DFT results

Y5Ca (space group #123) was studied in DFT-r2SCAN, where its net magnetic moment μ equals 0.00 μB per atom.

Ni5YB2 (space group #71) was studied in DFT-r2SCAN (remark: metallic, and in good metals electrons carry most of the heat), where its Pugh's ratio B/G equals 2.10, its speed of longitudinal sound waves equals 6.48 km/s, its S-wave velocity VS equals 3.50 km/s, its mean acoustic wave velocity equals 3.90 km/s, its Debye temperature (ΘD) equals 522 K and its minimal lattice thermal conductivity (k_min) equals 1.5 W/m-K.

Within DFT-r2SCAN, AgNa3Cl4 (space group #139) is found to have a calculated minimum direct band gap of 4.11 eV.

Within DFT-r2SCAN, GaNb4B (space group #124) is found to have a N(EF) of 0.63 per eV per atom.

Within DFT-r2SCAN, GaCu6Sc12 (space group #204) is found to have a real part of the dielectric function at 633 nm of -6.2 and an optical dielectric constant (imaginary part, 633 nm) of 18.

Within DFT-r2SCAN, Y2Ni3AuSi4 (space group P-4m2) is found to have an orbital-resolved DOS at EF for Y 4d (eV⁻¹ per Y atom) of 0.48, an orbital-resolved DOS at EF for Ni 3d (eV⁻¹ per Ni atom) of 0.38, an orbital-resolved DOS at EF for Au 5d (eV⁻¹ per Au atom) of 0.14 and an orbital-resolved DOS at EF for Si 3p (eV⁻¹ per Si atom) of 0.25.

Within DFT-r2SCAN, AuAg2PdBa6 (space group #14) is found to have a mean net atomic charge of Ba from Bader analysis of 1.04 e, a mean net atomic charge of Pd from Bader analysis of -1.67 e, a mean net atomic charge of Ag from Bader analysis of -1.50 e and a mean net atomic charge of Au from Bader analysis of -1.54 e.

Cs2Hg3I8·H2O (space group #8) was studied in r2SCAN+rVV10, where its 5p-projected electron count per Cs site in the occupied bands equals 6.0, its band center ε_5p − E_VBM of occupied Cs states equals -7.21 eV, its 5d-projected electron count per Hg site in the occupied bands equals 10, its band center ε_5d − E_VBM of occupied Hg states equals -6.10 eV, its 2p-projected electron count per O site in the occupied bands equals 5.0 and its band center ε_2p − E_VBM of occupied O states equals -4.53 eV.

BiAgP2O7 (space group #14) was studied in DFT-r2SCAN, where its distance to the convex hull equals 0.0 meV per atom, its cohesion energy equals 4.81 eV atom⁻¹, its crystallographic density Dx equals 5.52 g/cm3 and its formation enthalpy with spin-orbit coupling equals -1.866 eV atom⁻¹.

Zn2Rh4FeHf (space group #123) was studied in DFT-r2SCAN, where its average volume per atom equals 14.2 A^3/atom.

ScSrF5 (space group #71) was studied in DFT-r2SCAN, where its energy offset between the first and second valence bands equals 0.00 eV.

Within DFT-r2SCAN, Cd7MgO8 (space group #156) is found to have a principal component of the electric field gradient at the magnesium site of 0.042 ×10²¹ V/m², a (Vxx − Vyy)/Vzz at the Mg site of 0.00, a modulus of the magnesium nuclear quadrupole coupling e²Qq/h of 0.202 MHz and a Mg NQR frequency ν_NQR (highest line) of 0.061 MHz.

Within r2SCAN+rVV10, C6H8N10S2Zn (space group #2) is found to have a principal component of the electric field gradient at the zinc site of 2.90 ×10²¹ V/m², a (Vxx − Vyy)/Vzz at the Zn site of 0.70, a modulus of the zinc nuclear quadrupole coupling e²Qq/h of 8.56 MHz and a Zn NQR frequency ν_NQR (highest line) of 2.38 MHz.

Ta3HfLaO11 (space group #5) was studied in DFT-r2SCAN, where its me* (DOS) equals 8.5 m_0, its NC (300 K) equals 6.3e+20 cm⁻³, its energy separation to the next conduction band equals 0.04 eV, its effective mass of a hole (m*h) equals 2.0 m_0, its mh* (DOS) equals 2.1 m_0 and its Nv at room temperature equals 7.4e+19 cm⁻³.

CoNi4Ru (space group C2/m) was studied in DFT-r2SCAN, where its second-order elastic constant C44 equals 137 GPa, its second-order elastic constant C55 equals 87.9 GPa, its second-order elastic constant C66 equals 147 GPa, its second-order elastic constant C15 equals 55.6 GPa, its second-order elastic constant C25 equals -2.1 GPa and its second-order elastic constant C35 equals -61.8 GPa.

Within r2SCAN+U, UK2Si6O15 (space group #15) is found to have a formation energy per atom of -3.11 eV atom⁻¹.